Crystal  Space group  System  Theory  Remark  Result
ordered Ga0.25Al0.75P  P-43m, #215  Ta atom occupying an Al lattice site, alloy with an ordered atomic arrangement  r2SCAN with HSE06 band edges  -  maximum stable charge state, q_max 2 e; lowest charge state that is stable 0.00 e
wurtzite InN  -  Br atom occupying a N lattice site  HSE06  a further charge may be stable; this method missed its lab check  maximum stable charge state, q_max 2 e; lowest charge state that is stable 0.00 e
HfSiO4  I4_1/amd, #141  Be atom occupying a Hf lattice site  HSE06  a charge may not be stable  maximum stable charge state, q_max 3 e
cubic Dy2O3  -  Cu atom occupying a Dy lattice site, lattice site of multiplicity 8 and Wyckoff letter a, bonded to 6 O, bond lengths averaging 2.28 Å  DD-RSH-CAM  the carriers may be the host's own; a charge may not be stable; this method missed its lab check  maximum stable charge state, q_max 2 e
ordered ZnSe0.25S0.75  P-43m, #215  Bi atom occupying a Zn lattice site, alloy with an ordered atomic arrangement  HSE06  -  maximum stable charge state, q_max 1 e; lowest charge state that is stable -1 e
rock salt PbS  -  C at an interstitial site  HSE06  a lower state may be missing; a charge may not be stable; this method missed its lab check  maximum stable charge state, q_max 4 e; lowest charge state that is stable -2 e
ordered Mg0.5Zn0.5Se  P-4m2, #115  Co atom occupying a Zn lattice site, alloy with an ordered atomic arrangement  HSE06  a charge may not be stable; this method missed its lab check  maximum stable charge state, q_max 0.00 e; lowest charge state that is stable -1 e
BiSbTe3  P2/m, #10  Li atom occupying a Sb lattice site, alloy with an ordered atomic arrangement  DD-RSH-CAM  a further charge may be stable; this method missed its lab check  maximum stable charge state, q_max 0.00 e; lowest charge state that is stable -2 e
alpha-Bi2Se3  -  Na at an interstitial site  HSE06  a lower state may be missing; this method missed its lab check  maximum stable charge state, q_max 1 e; lowest charge state that is stable 0.00 e
monoclinic ZrO2  P2_1/c, #14  As atom occupying an O lattice site, Wyckoff position 4e, coordinated by 3 Zr and 1 O at an average distance of 2.21 Å  r2SCAN with HSE06 band edges  a further charge may be stable; this method missed its lab check  maximum stable charge state, q_max 7 e
tetragonal perovskite BaTiO3  -  Ce atom occupying a Ba lattice site  HSE06  the perfect host is probably unstable at 0 K; a further charge may be stable; not checked against measurements  maximum stable charge state, q_max 2 e; lowest charge state that is stable 0.00 e
Ga7AlAs8  F-43m  Ta on Al's site, an ordered alloy  r2SCAN with HSE06 band edges  a charge may not be stable; a further charge may be stable  maximum stable charge state, q_max 2 e
cubic Sc2O3  Ia-3  interstitial F  DD-RSH-CAM  a lower state may be missing; the guest may have taken a host atom's site; a further charge may be stable; this method missed its lab check  maximum stable charge state, q_max 2 e
ordered Ga0.125Al0.875N  Cm, #8  Br atom occupying a N lattice site, at the 4b lattice site of an ordered alloy, surrounded by 3 aluminum and 1 gallium atoms averaging 1.90 Å from the site  r2SCAN with HSE06 band edges  a lower state may be missing  maximum stable charge state, q_max 2 e; lowest charge state that is stable 0.00 e
cubic AlP  -  Br atom occupying a P lattice site  r2SCAN with HSE06 band edges  a further charge may be stable  maximum stable charge state, q_max 2 e; lowest charge state that is stable 0.00 e
rock salt PbSe  Fm-3m, #225  W atom occupying a Pb lattice site  HSE06  a charge may not be stable; a further charge may be stable; this method missed its lab check  maximum stable charge state, q_max 4 e
InAlP2  P-4m2  Ni on Al's site  r2SCAN with HSE06 band edges  this method missed its lab check  maximum stable charge state, q_max 1 e; lowest charge state that is stable -2 e
luzonite Ga3AlAs4  P-43m  Ta on Al's site, an ordered alloy  DD-RSH-CAM  a charge may not be stable  maximum stable charge state, q_max 2 e
Aurivillius-phase SrBi2Ta2O9  Cmc2_1, #36  Ru atom occupying a Bi lattice site  HSE06  a charge may not be stable; the carriers may be the host's own  maximum stable charge state, q_max 5 e
ZnTe  F-43m  interstitial Pt  r2SCAN+rVV10 with HSE06 band edges  a lower state may be missing  maximum stable charge state, q_max 1 e
alpha-Al2O3  R-3c, #167  Mg atom occupying an Al lattice site  DD-RSH-CAM  the carriers may be the host's own; a charge may not be stable; a further charge may be stable; this method missed its lab check  maximum stable charge state, q_max 1 e